Simulation summary

LaBiIrO6 (P-1) by r²SCAN => stabilisation energy of non-collinear magnetic order with respect to the lowest-energy collinear order 0.0 meV per magnetic atom, non-collinear energy gain ΔE at fixed cell and atomic positions 0.0 meV per magnetic atom, noncoplanar energy gain ΔE vs. the lowest collinear or coplanar spin arrangement 0.0 meV per magnetic atom, E(trial's own order) − E(lowest order found, collinear or not) 0.0 meV per magnetic atom, m_net per magnetic atom (spins free to rotate) 0.00 μB, magnetisation with non-collinear order allowed 0.00 T
Ni4Mn5F18 (nickel manganese fluoride) (P321) by r2SCAN+U => stabilisation energy of non-collinear magnetic order with respect to the lowest-energy collinear order 0.0 meV per magnetic atom, non-collinear energy gain ΔE at fixed cell and atomic positions 0.0 meV per magnetic atom, noncoplanar energy gain ΔE vs. the lowest collinear or coplanar spin arrangement 0.0 meV per magnetic atom, E(trial's own order) − E(lowest order found, collinear or not) 0.0 meV per magnetic atom, m_net per magnetic atom (spins free to rotate) 1.89 μB, magnetisation with non-collinear order allowed 0.61 T
Hf2Re3Fe intermetallic (P6_3/mmc) by r²SCAN => stabilisation energy of non-collinear magnetic order with respect to the lowest-energy collinear order 0.0 meV per magnetic atom, non-collinear energy gain ΔE at fixed cell and atomic positions 0.0 meV per magnetic atom, noncoplanar energy gain ΔE vs. the lowest collinear or coplanar spin arrangement 0.0 meV per magnetic atom, E(trial's own order) − E(lowest order found, collinear or not) 0.0 meV per magnetic atom, m_net per magnetic atom (spins free to rotate) 0.00 μB, magnetisation with non-collinear order allowed 0.00 T
MnFe2O4 (Imma) by r2SCAN+U => stabilisation energy of non-collinear magnetic order with respect to the lowest-energy collinear order 0.0 meV per magnetic atom, non-collinear energy gain ΔE at fixed cell and atomic positions 0.0 meV per magnetic atom, noncoplanar energy gain ΔE vs. the lowest collinear or coplanar spin arrangement 0.0 meV per magnetic atom, E(trial's own order) − E(lowest order found, collinear or not) 0.0 meV per magnetic atom, m_net per magnetic atom (spins free to rotate) 1.67 μB, magnetisation with non-collinear order allowed 0.76 T
ZnGa4TcTe8 (zinc gallium technetium telluride) (P-4) by r2SCAN+rVV10 => stabilisation energy of non-collinear magnetic order with respect to the lowest-energy collinear order 0.0 meV per magnetic atom, non-collinear energy gain ΔE at fixed cell and atomic positions 0.0 meV per magnetic atom, noncoplanar energy gain ΔE vs. the lowest collinear or coplanar spin arrangement 0.0 meV per magnetic atom, E(trial's own order) − E(lowest order found, collinear or not) 0.0 meV per magnetic atom, m_net per magnetic atom (spins free to rotate) 0.00 μB, magnetisation with non-collinear order allowed 0.00 T
low-temperature phase manganese bismuthide (P6_3/mmc) by r²SCAN => stabilisation energy of non-collinear magnetic order with respect to the lowest-energy collinear order 0.0 meV per magnetic atom, non-collinear energy gain ΔE at fixed cell and atomic positions 0.0 meV per magnetic atom, noncoplanar energy gain ΔE vs. the lowest collinear or coplanar spin arrangement 0.0 meV per magnetic atom, E(trial's own order) − E(lowest order found, collinear or not) 0.0 meV per magnetic atom, m_net per magnetic atom (spins free to rotate) 3.95 μB, magnetisation with non-collinear order allowed 0.95 T
MgMnVTe3 (magnesium manganese vanadium telluride) (P-6c2) by r2SCAN+rVV10 => stabilisation energy of non-collinear magnetic order with respect to the lowest-energy collinear order 0.0 meV per magnetic atom, non-collinear energy gain ΔE at fixed cell and atomic positions 0.0 meV per magnetic atom, noncoplanar energy gain ΔE vs. the lowest collinear or coplanar spin arrangement 0.0 meV per magnetic atom, E(trial's own order) − E(lowest order found, collinear or not) 0.0 meV per magnetic atom, m_net per magnetic atom (spins free to rotate) 0.00 μB, magnetisation with non-collinear order allowed 0.00 T
CrAsO4 (chromium(III) arsenate) (I4_1md) by r2SCAN+U => stabilisation energy of non-collinear magnetic order with respect to the lowest-energy collinear order 0.0 meV per magnetic atom, non-collinear energy gain ΔE at fixed cell and atomic positions 0.0 meV per magnetic atom, noncoplanar energy gain ΔE vs. the lowest collinear or coplanar spin arrangement 0.0 meV per magnetic atom, E(trial's own order) − E(lowest order found, collinear or not) 1.0 meV per magnetic atom, m_net per magnetic atom (spins free to rotate) 0.00 μB, magnetisation with non-collinear order allowed 0.00 T
MnO (manganese monoxide) (P-43m) by r2SCAN+U => stabilisation energy of non-collinear magnetic order with respect to the lowest-energy collinear order 0.0 meV per magnetic atom, non-collinear energy gain ΔE at fixed cell and atomic positions 0.0 meV per magnetic atom, noncoplanar energy gain ΔE vs. the lowest collinear or coplanar spin arrangement 0.0 meV per magnetic atom, E(trial's own order) − E(lowest order found, collinear or not) 0.0 meV per magnetic atom, m_net per magnetic atom (spins free to rotate) 2.50 μB, magnetisation with non-collinear order allowed 0.87 T
FeCr3S6 (iron chromium sulfide) (P-1) by r²SCAN => stabilisation energy of non-collinear magnetic order with respect to the lowest-energy collinear order 0.0 meV per magnetic atom, non-collinear energy gain ΔE at fixed cell and atomic positions 0.0 meV per magnetic atom, noncoplanar energy gain ΔE vs. the lowest collinear or coplanar spin arrangement 0.0 meV per magnetic atom, E(trial's own order) − E(lowest order found, collinear or not) 0.0 meV per magnetic atom, m_net per magnetic atom (spins free to rotate) 1.00 μB, magnetisation with non-collinear order allowed 0.26 T
Li2Fe5S8 (P1) by r²SCAN => stabilisation energy of non-collinear magnetic order with respect to the lowest-energy collinear order 0.0 meV per magnetic atom, non-collinear energy gain ΔE at fixed cell and atomic positions 0.0 meV per magnetic atom, noncoplanar energy gain ΔE vs. the lowest collinear or coplanar spin arrangement 0.0 meV per magnetic atom, E(trial's own order) − E(lowest order found, collinear or not) 0.0 meV per magnetic atom, m_net per magnetic atom (spins free to rotate) 0.80 μB, magnetisation with non-collinear order allowed 0.15 T
Mn6Fe3Se10 (C222) by r²SCAN => stabilisation energy of non-collinear magnetic order with respect to the lowest-energy collinear order 0.0 meV per magnetic atom, non-collinear energy gain ΔE at fixed cell and atomic positions 0.0 meV per magnetic atom, noncoplanar energy gain ΔE vs. the lowest collinear or coplanar spin arrangement 0.0 meV per magnetic atom, E(trial's own order) − E(lowest order found, collinear or not) 0.0 meV per magnetic atom, m_net per magnetic atom (spins free to rotate) 1.78 μB, magnetisation with non-collinear order allowed 0.40 T
NbMnP (niobium manganese phosphide) (P-62m) by r²SCAN => stabilisation energy of non-collinear magnetic order with respect to the lowest-energy collinear order 6.1 meV per magnetic atom, non-collinear energy gain ΔE at fixed cell and atomic positions 8.2 meV per magnetic atom, noncoplanar energy gain ΔE vs. the lowest collinear or coplanar spin arrangement 0.0 meV per magnetic atom, E(trial's own order) − E(lowest order found, collinear or not) 6.1 meV per magnetic atom, angle between moments on the nearest non-collinearly aligned neighbours 120 degrees, m_net per magnetic atom (spins free to rotate) 0.00 μB
FeGaO3 (gallium iron oxide) (Cm) by r²SCAN => stabilisation energy of non-collinear magnetic order with respect to the lowest-energy collinear order 12.8 meV per magnetic atom, non-collinear energy gain ΔE at fixed cell and atomic positions 22.5 meV per magnetic atom, noncoplanar energy gain ΔE vs. the lowest collinear or coplanar spin arrangement 0.0 meV per magnetic atom, E(trial's own order) − E(lowest order found, collinear or not) 12.8 meV per magnetic atom, angle between moments on the nearest non-collinearly aligned neighbours 120 degrees, m_net per magnetic atom (spins free to rotate) 0.00 μB
Ba3HfRe2O9 (P4/mmm) by r²SCAN => stabilisation energy of non-collinear magnetic order with respect to the lowest-energy collinear order 0.0 meV per magnetic atom, non-collinear energy gain ΔE at fixed cell and atomic positions 0.0 meV per magnetic atom, noncoplanar energy gain ΔE vs. the lowest collinear or coplanar spin arrangement 0.0 meV per magnetic atom, E(trial's own order) − E(lowest order found, collinear or not) 0.0 meV per magnetic atom, m_net per magnetic atom (spins free to rotate) 0.00 μB, magnetisation with non-collinear order allowed 0.00 T